Cd4SSe2Te (Pm) (+1% biaxial strain in the (001) plane) was studied in PET-MAD-S 1.6 (machine-learned potential), where its E$_{strain}$ equals 1.185 meV per atom and its half-trace of the in-plane stress tensor (compression negative) equals 0.652 GPa.